orthorhombic Cu6PtO8 [Pmmm]
functional: r2SCAN
remark: the magnetic order is undecided
net magnetic moment μ: 0.00 μB/atom

cubic Sc4IrGa12 [Im-3m]
functional: r2SCAN
net magnetic moment μ: 0.00 μB/atom

tetragonal NdBiO3 [P4/nmm]
functional: r2SCAN+U
remark: 4f moments left out
net magnetic moment μ: 0.00 μB/atom

trigonal Ta4Au2C3 [P-3m1]
functional: r2SCAN
net magnetic moment μ: 0.00 μB/atom

rhombohedral Y2Cu2O2(OH)SeS [R-3m]
functional: r2SCAN+rVV10
net magnetic moment μ: 0.00 μB/atom

tetragonal Pt3Au [P4/mmm]
functional: r2SCAN
remark: the magnetic order is undecided
net magnetic moment μ: 0.20 μB/atom

hexagonal Na2LiAs [P6_3/mmc]
functional: HSE06
net magnetic moment μ: 0.00 μB/atom

CsCaGeTe3 [P-31m]
functional: r2SCAN+rVV10
net magnetic moment μ: 0.00 μB/atom

monoclinic Ta8Si5 [C2/c]
functional: PBEsol
net magnetic moment μ: 0.00 μB/atom

orthorhombic Mg7Zn8AlOF31 [Cmm2]
functional: r2SCAN+rVV10
net magnetic moment μ: 0.00 μB/atom

orthorhombic BaLuGaTaN3 [Cmcm]
functional: r2SCAN
net magnetic moment μ: 0.00 μB/atom

tetragonal MgAl2Te4 [I-42m]
functional: r2SCAN+rVV10
net magnetic moment μ: 0.00 μB/atom

tetragonal KMgP [P4/nmm]
functional: HSE06
net magnetic moment μ: 0.00 μB/atom

orthorhombic CoNi5Cu5ZnH6 [Pmmm]
functional: r2SCAN
net magnetic moment μ: 0.00 μB/atom

tetragonal Ca3Ru4Si4 [I4/mmm]
functional: r2SCAN
net magnetic moment μ: 0.00 μB/atom

triclinic CsTh2I5 [P-1]
functional: r2SCANh
net magnetic moment μ: 0.00 μB/atom